Calculated properties

r²SCAN gives a neutral Al-on-Co antisite in CoAl [P213] (32-atom cell) (remark: doubtful) a total spin moment per cell of 10.64 μB.
MACE-MPA-0 (machine-learned potential) gives a (110)-oriented tetragonal ZrSiO4 surface [I41/amd] (4.6 Å film) a γ_surf of 1.1 J/m2.
As measured, CsH2PO4 (P21/m) has a formation enthalpy of -374 kcal/mol (298 K). r2SCAN+D3(BJ) gives CsH2PO4 [P21/m] (remark: doubtful: it includes the strain energy of another functional's geometry) a heat of formation of -2.0 eV atom⁻¹.
optB88-vdW predicts that a gallium atom occupying a silicon lattice site (Ga_{Si}) (site 1 of 3) in rhombohedral ordered Sn0.125Si0.375Ge0.5 [R3m] (1 in 12) has a density of states N(E) averaged over approximately E_F ± 0.4 eV of 0.092 states/eV per atom.